First-principles data

Q: What does HSE06 give for the (B_Si + Al_Si) complex in sinoite (Si2N2O) (charge +1, spin 3/2, about C1 symmetry, nucleus: O with 2 Si at 1.60 to 1.64 Å, 4.62 Å from the atom with the most spin)?
A: The a_iso(¹⁷O) is -3.90 MHz, the ¹⁷O anisotropic HFCC A_aniso (A∥ = A_iso + 2A_aniso) is -1.79 MHz, the nuclear quadrupole coupling constant of ¹⁷O is -5.08 MHz, the nuclear quadrupole coupling asymmetry η is 0.25, the spin density integrated over the atom's Voronoi cell is 0.028 electrons and the net s-electron spin within the atom's projector augmented-wave sphere is 0.002 electrons.

Task: estimate the DD-PBE0 on HSE06 geometries result for the (Nb_Hf + C_O) complex in m-HfO2 (charge 0, spin 1/2, on the O site with 4 Hf at a mean 2.20 Å, about C1 symmetry, nucleus: O with 3 Hf at 2.12 to 2.26 Å and 1 Nb at 2.30 Å, 2.61 Å from the atom with the most spin) (remark: this charge is never the stable one).
Answer: a_iso(¹⁷O) -15.8 MHz, ¹⁷O anisotropic HFCC A_aniso (A∥ = A_iso + 2A_aniso) -4.80 MHz, nuclear quadrupole coupling constant of ¹⁷O -1.50 MHz and spin density integrated over the atom's Voronoi cell 0.030 electrons

Task: estimate the PBEsol on HSE06 geometries result for the (La_Hf + C_O) complex in ordered Hf0.5Zr0.5O2 in #7 (polar orthorhombic phase, Hf and Zr in alternate (001) planes, charge 0, spin 1/2, on the O site with 2 Hf and 2 Zr at a mean 2.19 Å, about C1 symmetry, nucleus: O with 1 C at 1.40 Å, 1 Hf at 2.30 Å and 2 Zr at 2.30 Å, 1.4 Å from the atom with the most spin) (remark: this charge is never the stable one).
Answer: a_iso(¹⁷O) -5.13 MHz, ¹⁷O anisotropic HFCC A_aniso (A∥ = A_iso + 2A_aniso) -21.9 MHz, nuclear quadrupole coupling constant of ¹⁷O -6.40 MHz and spin density integrated over the atom's Voronoi cell 0.137 electrons

Q: What does HSE06 give for the (N_O + Ga_Sn) complex in rutile SnO2 (charge -1, spin 1/2, about C2v symmetry, nucleus: O with 3 Sn at 2.04 to 2.09 Å, 2.71 Å from the atom with the most spin)?
A: The a_iso(¹⁷O) is 6.54 MHz, the ¹⁷O anisotropic HFCC A_aniso (A∥ = A_iso + 2A_aniso) is -1.09 MHz, the nuclear quadrupole coupling constant of ¹⁷O is 6.25 MHz, the nuclear quadrupole coupling asymmetry η is 0.15, the spin density integrated over the atom's Voronoi cell is -0.001 electrons and the net s-electron spin within the atom's projector augmented-wave sphere is -0.001 electrons.

Task: estimate the PBEsol on HSE06 geometries result for the point defect Hg_Ge in argutite (GeO2) (charge 0, spin 1, about D2h symmetry, nucleus: O with 2 Ge at 1.84 Å and 1 Hg at 2.06 Å, 2.06 Å from the atom with the most spin, mean of 2 alike).
Answer: a_iso(¹⁷O) -42.5 MHz, ¹⁷O anisotropic HFCC A_aniso (A∥ = A_iso + 2A_aniso) -14.6 MHz, nuclear quadrupole coupling constant of ¹⁷O 8.90 MHz and spin density integrated over the atom's Voronoi cell 0.174 electrons

Q: What does DD-PBE0 on HSE06 geometries give for B on Si's site next to S on O's site in α-quartz SiO2 in P3221 (charge +2, spin 1/2, about C1 symmetry, nucleus: O with 1 S at 1.58 Å and 1 Si at 1.74 Å, 1.58 Å from the atom with the most spin)?
A: The a_iso(¹⁷O) is -30.0 MHz, the ¹⁷O anisotropic HFCC A_aniso (A∥ = A_iso + 2A_aniso) is -32.1 MHz, the nuclear quadrupole coupling constant of ¹⁷O is -9.99 MHz and the spin density integrated over the atom's Voronoi cell is 0.172 electrons.

Q: What does HSE06 give for the (Mg_Ga + Al_Ga) complex in monoclinic Ga2O3 (charge +1, spin 1, on the Ga site with 6 O at a mean 2.00 Å and the Ga site with 6 O at a mean 2.00 Å, about C1 symmetry, nucleus: O with 1 Ga at 1.93 Å, 1 Al at 2.00 Å and 1 Mg at 2.16 Å, 3.23 Å from the atom with the most spin)?
A: The a_iso(¹⁷O) is -26.4 MHz, the ¹⁷O anisotropic HFCC A_aniso (A∥ = A_iso + 2A_aniso) is -63.8 MHz, the nuclear quadrupole coupling constant of ¹⁷O is -13.8 MHz, the nuclear quadrupole coupling asymmetry η is 0.44, the spin density integrated over the atom's Voronoi cell is 0.857 electrons and the net s-electron spin within the atom's projector augmented-wave sphere is 0.013 electrons.

Task: estimate the DD-PBE0 on HSE06 geometries result for Hg on Al's site in alpha-Al2O3 in R-3c (charge +1, spin 1, about C3 symmetry, nucleus: O with 4 Al at 1.86 to 1.98 Å, 4.74 Å from the atom with the most spin, mean of 3 alike).
Answer: a_iso(¹⁷O) -2.32 MHz, ¹⁷O anisotropic HFCC A_aniso (A∥ = A_iso + 2A_aniso) -1.97 MHz, nuclear quadrupole coupling constant of ¹⁷O 2.27 MHz and spin density integrated over the atom's Voronoi cell 0.021 electrons